According to DFT-r2SCAN, SrCu5P3 (Cmcm) has a magnetization M of 0.00 Bohr magnetons per atom.

According to DFT-r2SCAN, SrIr2O6 (P-31m, trigonal) (remark: the magnetic order is undecided) has a magnetization M of 0.00 Bohr magnetons per atom.

According to DFT-r2SCAN, TiIrGe (Ima2, orthorhombic) (remark: the magnetic order is undecided) has a magnetization M of 0.17 Bohr magnetons per atom.

According to r2SCAN+rVV10, Sr3Bi2O (Pbam, orthorhombic) has a magnetization M of 0.00 Bohr magnetons per atom.

At the r2SCAN+rVV10 level, HgInAlSe4 (I-4) shows a magnetization M of 0.00 Bohr magnetons per atom.

According to DFT-HSE06, HfSe2I2 (C2/m, monoclinic) has a magnetization M of 0.00 Bohr magnetons per atom.

At the DFT-r2SCAN level, PdSO4 (C2/c) shows a magnetization M of 0.00 Bohr magnetons per atom.

According to r2SCAN+rVV10, CoAl2O4 (Fd-3m) has a magnetization M of 0.00 Bohr magnetons per atom.

According to r2SCAN0, β-MgMoO4 has a magnetization M of 0.00 Bohr magnetons per atom.

At the DFT-r2SCAN level, Na5Hf2F13 (C2/m) shows a magnetization M of 0.00 Bohr magnetons per atom.

As measured, GdIr2 (Fd-3m) has a saturation moment per atom of 2.3 μB (MgCu2 type, 0 K). According to DFT-r2SCAN, C15 GdIr2 has a magnetization M of 2.35 Bohr magnetons per atom.

According to DFT-r2SCAN, TiRhGe (Pnma) has a magnetization M of 0.00 Bohr magnetons per atom.

At the DFT-r2SCAN level, ScHfGaGe3 (Amm2, orthorhombic) shows a magnetization M of 0.00 Bohr magnetons per atom.

At the DFT-r2SCAN level, Sc2Ni3IrGe4 (P4mm, tetragonal) (remark: the magnetic order is undecided) shows a magnetization M of 0.00 Bohr magnetons per atom.

At the r2SCAN+rVV10 level, lautite (CuAsS) shows a magnetization M of 0.00 Bohr magnetons per atom.

According to DFT-r2SCAN, Ca9Pb3O2 (P-3m1, trigonal) has a magnetization M of 0.00 Bohr magnetons per atom.

According to r2SCANh, Tl8Ti8W7TeO40F8 (C2, monoclinic) has a magnetization M of 0.00 Bohr magnetons per atom.

At the DFT-PBEsol level, Fe8Al3 (R-3m, rhombohedral) shows a magnetization M of 0.00 Bohr magnetons per atom.

According to DFT-r2SCAN, LaSc3Te6 (P21/m, monoclinic) has a magnetization M of 0.00 Bohr magnetons per atom.

At the r2SCAN+U level, Ca8La8CdCo7Nb8O48 (P1, triclinic) shows a magnetization M of 0.04 Bohr magnetons per atom.

At the DFT-r2SCAN level, VCo2Ni (P4/mmm, tetragonal) shows a magnetization M of 0.22 Bohr magnetons per atom.

At the r2SCANh level, AgIrS2 (R-3m) shows a magnetization M of 0.00 Bohr magnetons per atom.

According to r2SCAN+rVV10, NaTl3Se4 (P4/mcc, tetragonal) has a magnetization M of 0.00 Bohr magnetons per atom.

At the DFT-r2SCAN level, Nb15MoB16 (Cmm2, orthorhombic) shows a magnetization M of 0.00 Bohr magnetons per atom.

At the DFT-r2SCAN level, ordered Hf0.75Zr0.25N (P-6m2, hexagonal) shows a magnetization M of 0.00 Bohr magnetons per atom.

According to DFT-r2SCAN, Al8Sn (I4/mmm, tetragonal) has a magnetization M of 0.00 Bohr magnetons per atom.

At the HSE06+D3 level, CdGaSbTe (R3m, rhombohedral) shows a magnetization M of 0.00 Bohr magnetons per atom.

According to DFT-r2SCAN, CoBe3 (I4/mmm, tetragonal) has a magnetization M of 0.25 Bohr magnetons per atom.

According to r2SCANh, Cu3PSe2S2 (Pmn21) has a magnetization M of 0.00 Bohr magnetons per atom.

At the r2SCAN+rVV10 level, K2Pt3SnSe6 (R-3m, rhombohedral) shows a magnetization M of 0.00 Bohr magnetons per atom.

At the DFT-r2SCAN level, HfZrN (P-3m1, trigonal) shows a magnetization M of 0.00 Bohr magnetons per atom.

At the DFT-r2SCAN level, monoclinic K2AgF4 (remark: the magnetic order is undecided) shows a magnetization M of 0.14 Bohr magnetons per atom.